Calculated properties

formula	system	theory	remark	segregation energy at the most stable site, relative to an interstitial site in bulk CuAl2 (negative = favourable) [eV]
interstitial F at the coincidence interface of Al-terminated θ-CuAl2(001) with N-terminated WC-type TaN(0001)	one solute atom per 1.08 nm², matched at 3:15 surface cells, rotated by 15°, TaN strained by 0.1% and -3.7%	DFT-r2SCAN	not checked against measurements; an idealized interface, with no sites tried inside the TaN; it's nearly two separate defects in one place	-0.95